Calculated properties

a vacuum-separated HfO₂ (011) slab containing 12 cation planes and constructed from the non-centrosymmetric orthorhombic structure (space group Pca2_1) (polar axis c, bare) was studied in r2SCAN+rVV10 (remark: not checked against measurements; it may have no barrier to the lower form; only metastable), where its difference in vacuum energy level, positively poled face minus negatively poled face equals -3.03 eV. the gas-phase reaction BiMeCl2 → BiCl2 + Me was studied in a collision-limit estimate on r2SCAN-D4//PBE0-D3(BJ) (remark: not checked against measurements), where its upper limit of log10 k∞ (k∞ in s⁻¹) at 200 °C equals -3.4, its upper limit of log10 k∞ (k∞ in s⁻¹) at 300 °C equals 0.3 and its upper limit of log10 k∞ (k∞ in s⁻¹) at 400 °C equals 2.9. the surface reaction cyclo[CH(SiCl₂)CHCHCHCH]* → (C5H5)* + SiCl₂* over the Si-terminated (110) plane of Mo₃Si was studied in harmonic transition-state theory on RPBE//rev-vdW-DF2 (remark: the barrier may be far too high, as the path may not begin at the reactant's lowest pose), where its log10 of the forward rate coefficient in s⁻¹ at 200 °C equals 5.5, its log10 of the forward rate coefficient in s⁻¹ at 300 °C equals 7.1, its log10 of the forward rate coefficient in s⁻¹ at 400 °C equals 8.2 and its log₁₀(k_−1/s⁻¹), reverse step, per site with θ = 1 for each reacting adsorbate, T = 300 °C equals 6.9. Within B2GP-PLYP-D3(BJ)//ωB97X-D3(BJ), gas-phase negative ion formation via e⁻ + AsOBr → AsBr + O⁻ (remark: not checked against measurements) is found to have a thermochemical threshold at 0 K of 3.76 eV. the reaction Ti(CH3CH(CH2)CH3)CpCl2* + H* → TiCpCl2* + CH3CH(CH3)CH3* on Al-terminated Al3Ti(110) was studied in RPBE//rev-vdW-DF2, where its reaction barrier referenced to the separately adsorbed reactants equals 0.41 eV. Within scalar-relativistic r2SCAN, an isolated pair of neutral Na and Ge atoms (lowest electronic state found) is found to have an ε_HOMO(R = 0.15 Å) of -3.88 eV, an ε_HOMO(R = 0.2 Å) of -3.76 eV, an ε_HOMO(R = 0.25 Å) of -2.70 eV, an ε_HOMO(R = 0.3 Å) of -2.89 eV, an ε_HOMO(R = 0.35 Å) of -3.44 eV and an ε_HOMO(R = 0.4 Å) of -4.49 eV. Within GGA-PBEsol, the band of the torsion of SH2 bonded to Zn (2 modes per cell) on H₂S-covered zinc-blende ZnS(110) (one molecule per topmost Zn, degree of dissociation into SH and H equal to 1/3) (1.2 nm² cell) (remark: not checked against measurements) is found to have an infrared intensity per cell for polarization perpendicular to the surface of 3.8 km/mol. *CH₃CHNCH₃ → *CH₃CNCH₃ + *H on the Al/Sc-terminated Al₃Sc(111) facet was studied in harmonic transition-state theory on optB88-vdW//rev-vdW-DF2 (remark: the same calculation in rev-vdW-DF2 missed its lab check on barriers), where its log10 of the forward rate coefficient in s⁻¹ at 200 °C equals 8.7, its log10 of the forward rate coefficient in s⁻¹ at 300 °C equals 9.4, its log10 of the forward rate coefficient in s⁻¹ at 400 °C equals 10.0, its log₁₀(k_−1/s⁻¹), reverse step, per site with θ = 1 for each reacting adsorbate, T = 300 °C equals 7.8 and its log₁₀ of the surface reaction probability per collision from the gas phase at 300 °C equals 0.0. Within rev-vdW-DF2, Ag in place of one Al atom 4.1 Å below the Al/Co-terminated CoAl(110) surface is found to have an Ag z-coordinate relative to the top atoms of the clean slab (positive towards vacuum) of -4.10 Å, an Ag displacement from the ideal lattice site of 0.03 Å, a shortest Ag–Co distance of 2.53 Å, a shortest Ag–Al distance of 2.81 Å, an AIM atomic charge q_Ag of -0.49 e and a maximum displacement of the host atoms of 0.12 Å. Within r²SCAN, GaN (wurtzite), Li content 16.7% and Nb content 16.7% of cation sites (stress-free, one quasi-random Ga32Li8Nb8N48 cell, single domain) (remark: the same calculation in r2SCAN+rVV10 missed its lab check; the gap is narrow, which makes responses unsure) is found to have a piezoelectric modulus d33 of 6.6 pm/V, a piezoelectric modulus d31 of -2.5 pm/V, a piezoelectric modulus d15 of -2.5 pm/V and a d33,f (clamped film, along c) of 4.53 pm/V. the CH* adlayer on β-Mo₂N(001) (Mo/N termination) (1.08 nm² cell) was studied in RPBE//rev-vdW-DF2 (remark: not checked against measurements; the surface itself rearranges), where its integral formation energy per adsorbate at 6.5 nm⁻², CH₄(g)/H₂(g) references equals 1.33 eV, its integral formation energy per adsorbate at 7.4 nm⁻², CH₄(g)/H₂(g) references equals 1.51 eV, its integral formation energy per adsorbate at 11.1 nm⁻², CH₄(g)/H₂(g) references equals 1.97 eV and its integral formation energy per adsorbate at 13.0 nm⁻², CH₄(g)/H₂(g) references equals 2.14 eV. Within r2SCAN+rVV10, O-covered diamond(100) at 23.7 O atoms/nm², starting from the clean (2×1) symmetric-dimer surface (1.01 nm² cell) (remark: a rebuilt layer, which a real surface needn't reach; r2SCAN+rVV10's magnetism here may be an artefact) is found to have a mean net atomic charge (Bader) of added O with 2 C neighbours of -1.10 e and a mean O-C bond distance for added O coordinated to 2 C of 1.386 Å. Within HSE06 on r2SCAN geometries, an In atom (bonded to 6 O; 2.98 Å from the defect) at an O vacancy holding two H (charge +2; as one H on metal and a hydroxyl; the missing O was bonded to 1 In and 3 Zn; nearest metals Zn at 2.0 Å, Zn at 2.0 Å, In at 2.1 Å, Zn at 2.4 Å and Zn at 3.6 Å) in amorphous oxide with a metal composition of In:Ga:Zn = 1:1:2 (remark: such values missed their lab check, which had only other elements; a learned potential made the glass; the sign means little, as η is near 1) is found to have a ¹¹⁵In NMR quadrupolar coupling parameter C_Q of -173 MHz. Within rev-vdW-DF2//r2SCAN+rVV10, the removal of one surface atom as Ru(g) on initially clean RuAl(110) after adsorption of 12.0 Cl atoms per nm² (1.00 nm² cell) (remark: not checked against measurements; a rebuilt layer, which a real surface needn't reach; an upper bound; r2SCAN+rVV10's magnetism here may be an artefact) is found to have a removal energy at the easiest site found, with any ligands taken from the surface of 6.67 eV. the gas-phase dissociative ionization e⁻ + IrMeF3 → IrF3 + CH3⁺ + 2 e⁻ was studied in ωB97M-V//ωB97X-D3(BJ) (remark: not checked against measurements; a ground state's spin is unsure), where its thermochemical threshold at 0 K equals 11.83 eV. Within ωB97M-V//ωB97X-D3(BJ), loss of neutral NCO from Sn(NCO)₄⁻ to form Sn(NCO)₃⁻ in the gas phase (remark: not checked against measurements) is found to have a D(0 K) of 1.73 eV.